Calculated properties

Q: What does r2SCAN+SOC give for the (100) surface of SmNi2Si2 (I4/mmm, tetragonal) (4.0 Å thick layer)?
A: The density of states within about 0.2 eV of the Fermi level is 1.131 states/eV per atom, the largest spin moment on one atom is 5.376 μB and the largest orbital moment on one atom, in size is 0.646 μB.

Q: What does PBEsol give for the (11-20) surface of YNbN2 (P63/mmc, hexagonal) (6.3 Å thick layer)?
A: The density of states within about 0.2 eV of the Fermi level is 0.518 states/eV per atom.

Q: What does PBEsol give for the (110) surface of TiMo2 (I4/mmm) (8.8 Å film)?
A: The density of states within about 0.2 eV of the Fermi level is 0.950 states/eV per atom.

Q: What does PBEsol give for NbPt3 (Pmmn, orthorhombic)?
A: The density of states within about 0.2 eV of the Fermi level is 0.599 states/eV per atom.

Q: What does PBEsol give for the (100) surface of Ag5Cu3 (I4mm) (3.9 Å film) (remark: doubtful)?
A: The density of states within about 0.2 eV of the Fermi level is 0.282 states/eV per atom.

Q: What does r2SCAN+SOC give for the (001) surface of V3W3Mo (P-1) (12.1 Å film)?
A: The density of states within about 0.2 eV of the Fermi level is 0.768 states/eV per atom.

Q: What does PBEsol give for the (100) surface of AuAg4In (C2/m, monoclinic) (17.3 Å thick layer)?
A: The density of states within about 0.2 eV of the Fermi level is 0.302 states/eV per atom.

Task: estimate the HISS+SOC result for the (101) surface of Nb2Co (I4/mcm, tetragonal) (3.8 Å thick layer).
Answer: density of states within about 0.2 eV of the Fermi level 0.786 states/eV per atom

Q: What does r²SCAN give for a thin film exposing the (110) face of VIr8 (around 11 Å thick, {100} surface in the parent cubic setting, substitutional Cu on the outermost Ir sites) (remark: doubtful)?
A: The density of states within about 0.2 eV of the Fermi level is 0.803 states/eV per atom.

Task: estimate the TASK result for the (100) surface of ZrTaAg (P4/nmm) (6.8 Å film).
Answer: density of states within about 0.2 eV of the Fermi level 0.955 states/eV per atom

Task: estimate the HSE12s result for the (010) surface of La2C2O (C2/c) (8.6 Å film).
Answer: density of states within about 0.2 eV of the Fermi level 0.174 states/eV per atom

Q: What does SOGGA give for the (10-10) surface of Ti2Rh3Cu (P-3m1, trigonal) (3.7 Å thick layer)?
A: The density of states within about 0.2 eV of the Fermi level is 0.971 states/eV per atom.

Q: What does HSE06 give for the (001) surface of Sr2LaF8 (Immm, orthorhombic) (18.2 Å thick layer)?
A: The density of states within about 0.2 eV of the Fermi level is 0.312 states/eV per atom.

Q: What does PBEsol give for the (100) surface of SrAu2Zn2 (P4/nmm, tetragonal) (6.8 Å thick layer) (remark: doubtful: the k-mesh, or the interpolation on it, may be too coarse)?
A: The density of states within about 0.2 eV of the Fermi level is 0.371 states/eV per atom.

Q: What does PBEsol give for full-Heusler TiCo2Si?
A: The density of states within about 0.2 eV of the Fermi level is 0.456 states/eV per atom, the mean Fermi velocity is 2.469 10⁵ m/s, the spin polarisation near the Fermi level is 18.08 % and the largest spin moment on one atom is 0.987 μB.

Task: estimate the PBEsol result for a thin film exposing the (110) face of NaBa2RuO6 (approximately 12 Å thick, with N on the outermost O sites).
Answer: density of states within about 0.2 eV of the Fermi level 0.472 states/eV per atom, spin polarisation near the Fermi level -48.41 % and largest spin moment on one atom 0.219 μB

Q: What does HSE06 give for the (11-20) surface of Ta3MoGa2C2 (P3m1, trigonal) (4.6 Å thick layer)?
A: The density of states within about 0.2 eV of the Fermi level is 0.310 states/eV per atom.

Task: estimate the r2SCAN+rVV10 result for the (001) surface of Rh2Ni (Pmmn, orthorhombic) (15.5 Å thick layer).
Answer: density of states within about 0.2 eV of the Fermi level 1.200 states/eV per atom, spin polarisation near the Fermi level -7.98 % and largest spin moment on one atom 0.929 μB

Task: estimate the HISS result for a thin film exposing the (0001) face of MnPt2Ni9 (parent-cubic {111} orientation, with a thickness of about 12 Å).
Answer: density of states within about 0.2 eV of the Fermi level 0.185 states/eV per atom, spin polarisation near the Fermi level -5.93 % and largest spin moment on one atom 4.075 μB

Q: What does HSE06 give for the (010) surface of V3W3Cr2 (Immm, orthorhombic) (10.7 Å thick layer)?
A: The density of states within about 0.2 eV of the Fermi level is 0.555 states/eV per atom.

Task: estimate the MS1 result for the (101) surface of Rh3Si (I4/mcm, tetragonal) (6.5 Å thick layer).
Answer: density of states within about 0.2 eV of the Fermi level 0.864 states/eV per atom

Q: What does BEEF-vdW give for the (110) surface of VMnFeGa (F-43m) (4.0 Å film) (remark: doubtful)?
A: The density of states within about 0.2 eV of the Fermi level is 0.825 states/eV per atom, the spin polarisation near the Fermi level is -23.22 % and the largest spin moment on one atom is 3.281 μB.

Q: What does GAM give for a thin film exposing the (110) face of Sr2PdAg (approximately 13 Å thick, with Au on the outermost Ag sites) (remark: doubtful)?
A: The density of states within about 0.2 eV of the Fermi level is 0.483 states/eV per atom.

Q: What does HISS give for LiRaAgAs2 (I-4m2, tetragonal)?
A: The density of states within about 0.2 eV of the Fermi level is 0.027 states/eV per atom.